First-principles data

Pt4Ge3Sb2Te3 (space group No. 2) | r2SCAN+rVV10 | compression modulus 119 GPa
PbSb (space group No. 194) | r2SCAN | compression modulus 47 GPa